* Ba1 Cl8 Mo1 Tl2 (P2/m, no. 10): r²SCAN+U+rVV10 shifted to the HSE06 gap principal index of refraction at λ = 589 nm with vibration direction 27° from c 1.13, index of refraction along b at a wavelength of 589 nm 1.70, refractive index at 589 nm in a direction 11° from the a axis 2.05
* C10H8Br2HgN2S2 (C2/c): r²SCAN+rVV10 shifted to the HSE06 gap principal index of refraction at λ = 589 nm with vibration direction 33° from c 1.86, index of refraction along b at a wavelength of 589 nm 1.87, refractive index at 589 nm in a direction 31° from the a axis 2.09
* Bi1 Cl6 Na3 (C2, no. 5): r²SCAN+rVV10 shifted to the HSE06 gap refractive index at 589 nm approximately along c* 1.82, refractive index at 589 nm in a direction 6° from the a axis 1.85, index of refraction along b at a wavelength of 589 nm 1.85
* Ag2 Ce1 Cs2 S4 (C2/m, no. 12): r²SCAN+rVV10 shifted to the HSE06 gap refractive index at 589 nm approximately along c* 2.42, index of refraction along b at a wavelength of 589 nm 2.84, refractive index at 589 nm in a direction 6° from the a axis 3.35
* Ag1 In1 P2 Se6 (P-31c, no. 163): r²SCAN+rVV10 shifted to the HSE06 gap n(E ⊥ c) at 589 nm 3.35, refractive index along the c axis at 589 nm 2.83
* Cl4 Co1 F2 K2 (C2/m, no. 12): r²SCAN+U shifted to the HSE06 gap refractive index (589 nm, nearly ⊥ bc plane) 1.74, principal index of refraction at λ = 589 nm with vibration direction 7° from c 2.43, index of refraction along b at a wavelength of 589 nm 2.49
* Br3 La5 O10 Te2 (C2/m, no. 12): r²SCAN shifted to the HSE06 gap principal index of refraction at λ = 589 nm with vibration direction 22° from c 2.00, index of refraction along b at a wavelength of 589 nm 2.06, refractive index at 589 nm in a direction 18° from the a axis 2.09
* matlockite-type barium fluoroiodide: r²SCAN+rVV10 shifted to the HSE06 gap n(E ⊥ c) at 589 nm 1.95, refractive index along the c axis at 589 nm 1.94
* Sr2GeO4 (Pna21): r²SCAN shifted to the HSE06 gap refractive index n_a at 589 nm 1.80, index of refraction along b at a wavelength of 589 nm 1.78, refractive index along the c axis at 589 nm 1.79
* Cl6 Ga1 Tl1 U1 (P-31c, no. 163): r²SCAN+U shifted to the HSE06 gap n(E ⊥ c) at 589 nm 1.87, refractive index along the c axis at 589 nm 1.81
* Ag2 Cl8 Tl1 U1 (P-1, no. 2): r²SCAN+U shifted to the HSE06 gap principal refractive index at 589 nm (6° from b) 1.94, refractive index (589 nm, nearly ⊥ bc plane) 2.07, refractive index at 589 nm approximately along c* 2.12
* CuAs2F8 (C2/m): r²SCAN+rVV10 shifted to the HSE06 gap principal index of refraction at λ = 589 nm with vibration direction 42° from c 1.51, index of refraction along b at a wavelength of 589 nm 1.51, refractive index at 589 nm in a direction 30° from the a axis 1.66
* Ce1 Rb2 Se4 Sn1 (P2/m, no. 10): r²SCAN+rVV10 shifted to the HSE06 gap refractive index at 589 nm in a direction 8° from the a axis 2.54, refractive index at 589 nm approximately along c* 2.63, index of refraction along b at a wavelength of 589 nm 3.03
* Cs2 Ge2 Se5 (C2/c, no. 15): r²SCAN+rVV10 shifted to the HSE06 gap principal index of refraction at λ = 589 nm with vibration direction 28° from c 2.34, index of refraction along b at a wavelength of 589 nm 2.36, refractive index at 589 nm in a direction 46° from the a axis 2.39
* C7H6N4O4 (P-1, no. 2): r²SCAN+rVV10 shifted to the HSE06 gap refractive index at 589 nm in a direction 46° from the a axis 1.63, principal index of refraction at λ = 589 nm with vibration direction 22° from c 2.49, principal refractive index at 589 nm (39° from b) 4.80
* Ag1 O1 Se1 Y1 (P4/nmm, no. 129): r²SCAN shifted to the HSE06 gap n(E ⊥ c) at 589 nm 2.89, refractive index along the c axis at 589 nm 2.83
* F6 Li2 Sr1 Zn1 (R3, no. 146): r²SCAN shifted to the HSE06 gap n(E ⊥ c) at 589 nm 1.47, refractive index along the c axis at 589 nm 1.46
* Cs4 Pm3 Se8 Tb1 (R-3m, no. 166): r²SCAN+rVV10 shifted to the HSE06 gap n(E ⊥ c) at 589 nm 2.50, refractive index along the c axis at 589 nm 2.37
* silinaite (NaLiSi2O5·2H2O): r²SCAN shifted to the HSE06 gap principal index of refraction at λ = 589 nm with vibration direction 20° from c 1.51, index of refraction along b at a wavelength of 589 nm 1.51, refractive index at 589 nm in a direction 27° from the a axis 1.53 [expt.: refractive index = 1.518 (silinaite, at 589 nm, greatest principal value)]
* C4H12Cl3N4O2Rh (P-1, no. 2): r²SCAN+rVV10 shifted to the HSE06 gap principal index of refraction at λ = 589 nm with vibration direction 42° from c 1.72, principal refractive index at 589 nm (35° from b) 1.74, refractive index at 589 nm in a direction 18° from the a axis 1.80
* Gd1 O2 Se1 Y1 (P3m1, no. 156): r²SCAN shifted to the HSE06 gap n(E ⊥ c) at 589 nm 2.30, refractive index along the c axis at 589 nm 2.34
* δ-europium disilicate (Pnma, no. 62): r²SCAN shifted to the HSE06 gap refractive index n_a at 589 nm 1.80, index of refraction along b at a wavelength of 589 nm 1.81, refractive index along the c axis at 589 nm 1.78
* RaSrSiS4 (P21/m): r²SCAN+rVV10 shifted to the HSE06 gap index of refraction along b at a wavelength of 589 nm 2.20, refractive index (589 nm, nearly ⊥ bc plane) 2.20, principal index of refraction at λ = 589 nm with vibration direction 10° from c 2.24
* Ac1 N3 Na1 Nb1 (C2/c, no. 15): r²SCAN shifted to the HSE06 gap refractive index (589 nm, nearly ⊥ bc plane) 2.71, index of refraction along b at a wavelength of 589 nm 3.04, principal index of refraction at λ = 589 nm with vibration direction 7° from c 3.19